DFT results

- Sr4Si3GeF4 (Pm): AM05 (remark: doubtful: it includes the strain energy of another functional's geometry) alloy formation enthalpy from the R-3m parent compounds SrGeF and SrSiF 2.911 meV/atom